First-principles data

monoclinic C1 Hf3 N3 Zr3 in #8, point defect Vac(N)^{×} (site 1 of 3), relative to the pure elements, supercell of 30 atoms / PBEsol / E_f: 3.71 eV
orthorhombic Ba2 Bi2 Mg1 in #36 / PBEsol / transverse elastic wave velocity in the polycrystal: 1.603 km/s / θ_D from the mean sound velocity: 156.6 K
GeBi2Se4 in R-3m, sheet, 1 layer / HSE06 / calculated VBM–CBM gap: 1.28 eV
tetragonal Cu1 Nb1 Rh2 in #123, point defect B(i)^{×}, 32-site supercell / r2SCAN / average DOS within approximately ±0.4 eV of the Fermi level: 0.578 states/eV per atom
(010) orthorhombic Al1 Ga3 N6 Sc2 surface in #65, slab thickness = 6.4 Å / r2SCAN / calculated VBM–CBM gap: 0.31 eV
(010) monoclinic Cd1 Cu2 Ge1 Se1 Te3 surface in #8, slab thickness = 8.5 Å / HSE06 / surface energy per unit area: 0.40 J m⁻²
Au2Ni3Sn2 in R-3m, (10-11) surface, 11.0 Å film / HSE12s / workfunction: 4.59 eV
hexagonal Ga1 Mg2 Ru1 in #194 / r2SCAN-L (remark: doubtful: it includes the strain energy of another functional's geometry) / formation energy: -0.21 eV per atom
(100) monoclinic Co2 Pt1 surface in #12, slab thickness = 7.7 Å / r2SCAN / magnetic moment per atom: 1.49 μ_B/atom
Mn3Pt in Pm-3m / PBEsol+DMFT / highest long-lived on-site d-electron moment in the paramagnetic (PM) phase: 1.368 Bohr magnetons / maximum equal-time d-shell moment: 2.457 Bohr magnetons
(0001) trigonal Cu3 In2 surface in #164, slab thickness = 10.8 Å / vdW-DF3-opt1 (remark: doubtful: it includes the strain energy of another functional's geometry) / surface energy per unit area: 1.04 J m⁻²
orthorhombic Hg1 Mg1 S2 in #26 / SevenNet-0 (machine-learned potential) / formation energy: -0.75 eV per atom
HfTi3C2Si2 in Pm, neutral C vacancy (next to 1 Hf and 5 Ti), 32-atom cell / rev-vdW-DF2 / average DOS within approximately ±0.4 eV of the Fermi level: 0.532 states/eV per atom
ZnCN2 in R-3m, neutral F interstitial, 32-atom cell, from the pure elements / r2SCAN (remark: doubtful) / E_f: 0.55 eV
Ta4Ga2N in Pbam / PBEsol / θ_D from the mean sound velocity: 380.7 K
(100) orthorhombic Co1 Ge1 surface in #62, slab thickness = 8.0 Å / r2SCAN (remark: doubtful: the cells may be in different spin or electronic states, so their differences needn't come from the stated change) / magnetic moment per atom: 0.61 μ_B/atom
tetragonal Gd1 O1 Sn1 in #129 / PBEsol / spin polarization near the Fermi level: -7.02 % / maximum atom-resolved spin moment: 6.828 Bohr magnetons
orthorhombic As1 Sb1 Te3 in #62, freestanding sheet, 2L / TASK / ionisation energy: 4.69 eV
tetragonal Cu6 Nb1 Te8 W1 in #115, point defect Nb(Te)^{×} (next to 3 Cu and 1 Nb), relative to the pure elements, supercell of 32 atoms / SG4 (remark: doubtful: it includes the strain energy of another functional's geometry) / E_f: 4.64 eV
(100) monoclinic Al1 Co1 Cu1 surface in #11, slab thickness = 15.4 Å / HSE03 (remark: doubtful: it includes the strain energy of another functional's geometry) / surface energy per unit area: 1.73 J m⁻²
(11-20) trigonal Co1 Mo2 Ni2 Si4 surface in #164, slab thickness = 7.5 Å / HSEsol (remark: doubtful: it includes the strain energy of another functional's geometry) / surface energy per unit area: 2.17 J m⁻²
Ge2Bi3SbTe8 in P1 / r2SCAN+rVV10 / calculated max. energy gap near E_F: 0.710 eV / calculated HOMO-LUMO energy gap ΔE_HL: 0.710 eV
orthorhombic O3 Sn2 Zn1 in #31, point defect Vac(O)^{×} (next to 2 Sn and 1 Zn), 24-site supercell / r2SCAN+rVV10 / mean outward relaxation of the nearest neighbours around the defect: -0.264 angstrom / maximum host-atom displacement Δr_max: 0.410 angstrom
tetragonal Rh2 Sc1 Zr1 in #123 / r2SCAN / cell length a: 4.632 angstrom / lattice parameter c: 3.200 angstrom
TaWS2Se2 in R3m, neutral S vacancy (next to 3 W), 24-atom cell / r2SCAN / average DOS within approximately ±0.4 eV of the Fermi level: 0.368 states/eV per atom
trigonal Hg1 Se4 Zn3 in #156, point defect Vac(Se)^{×} (site 2 of 4), 32-site supercell / HSE06 / calculated max. energy gap near E_F: 1.419 eV / calculated HOMO-LUMO energy gap ΔE_HL: 1.419 eV
MgGa5 in C2/m, (110) surface, 11.0 Å film / HSE06 (remark: doubtful: it includes the strain energy of another functional's geometry) / surface energy per unit area: 0.56 J m⁻²
tetragonal Hf3 Si2 in #127, point defect Zn(Si), substituted fraction x = 1/12 / PBEsol / average DOS within approximately ±0.4 eV of the Fermi level: 0.679 states/eV per atom
Sb2Se in P-3m1 / r2SCAN0 / calculated HOMO-LUMO energy gap ΔE_HL: 0.000 eV
(110) tetragonal Ag1 Ni1 Sc2 surface in #123, slab thickness = 9.0 Å / HSE06 / calculated VBM–CBM gap: 0.00 eV
trigonal As2 La1 Li3 in #164 / r2SCAN+D3(BJ) / formation energy: -1.22 eV per atom
Nb1 Ni3, (001) slab, thickness of about 14 Å, with substitution of the outermost Nb by Ta / PBEsol / calculated VBM–CBM gap: 0.00 eV